First-principles data

We ran PET-MAD-S 1.6 (machine-learned potential) on Ga6P5As (P-4m2) (-0.5% uniaxial strain along [100]) and found that its cell volume per atom is 20.6 Å^3/atom.
We ran EAM (force field) on Cu2CoAl (P-3m1) (+0.75% uniaxial strain along [0001]) and found that its energy difference ΔE with respect to the unstrained lattice is 0.301 meV per atom and its uniaxial tensile stress (negative in compression) is 0.997 GPa.
We ran AM05 on HfN (Fm-3m) (on the lattice of TiN) and found that its density of states within about 0.2 eV of the Fermi energy is 0.240 states/eV per atom and its average electron speed at the Fermi level is 13.04 10⁵ m/s.
We ran PET-MAD-S 1.6 (machine-learned potential) on TiSi (Cmmm) (-0.8% uniaxial strain along [001]) and found that its energy difference ΔE with respect to the unstrained lattice is 0.559 meV per atom and its uniaxial tensile stress (negative in compression) is -1.627 GPa.
We ran PBEsol on ordered Zr0.5Ti0.5O2 (Cmmm) (+1.6% biaxial strain in the (100) plane) and found that its cell volume per atom is 11.8 Å^3/atom.
When ordered HfGe0.5Si0.5O4 (Cmm2) (+1.8% shear strain between [001] and [100]) is calculated with PET-OMat-S (machine-learned potential), the energy difference ΔE with respect to the unstrained lattice is 1.221 meV per atom and the shearing stress is 2.029 GPa.
We ran PBE+U on K4CoO3 (Cc) and found that its net magnetic moment μ is 0.38 μB/atom.
When NbPt2Te6 (C2/m) is calculated with LDA (remark: doubtful: it includes the strain energy of another functional's geometry), the formation enthalpy is -0.24 eV atom⁻¹.
We ran LDA on Hf3ZrTi2N6 (P-1) (-0.8% biaxial strain in the (001) plane) and found that its computed energy band gap is 0.00 eV.
When InGa5As3P3 (P3m1) is calculated with PET-OMat-S+D3(BJ) (machine-learned potential) (remark: without LO-TO splitting), the highest-frequency Γ mode without LO–TO splitting is 363 cm^-1.
When PbSnSe2 (R-3m) is calculated with PBE, the a is 4.341 Å, the c-axis length is 21.28 Å, the volumetric mass density is 6.939 g/cm^3 and the avg. NN distance r_NN is 3.055 Å.
We ran PBE+D3(BJ) on TlHg3O2 (Pmma) and found that its density of states within about 0.4 eV of the Fermi energy is 0.233 states/eV per atom.
We ran PBE on Zn2SSe (P63mc) (+2% biaxial strain in the (0001) plane) and found that its energy difference ΔE with respect to the unstrained lattice is 6.510 meV per atom and its average of the two in-plane principal stresses (tension taken as positive) is 2.442 GPa.
When Nb2TiVO8 (Cm) (-0.75% uniaxial strain along [010]) is calculated with PBEsol (remark: doubtful: the average over energy may be far from the value at the Fermi level itself, and can even change the other way), the density of states within about 0.4 eV of the Fermi energy is 0.401 states/eV per atom and the spin polarization near E_F is 59.21 %.
We ran LDA on ZnMnSeTe (R-3m) (no spin) and found that its cell volume per atom is 18.0 Å^3/atom.
When Y3ScO6 (Cmc21) is calculated with PBE, the computed E_g^dir is 3.831 eV.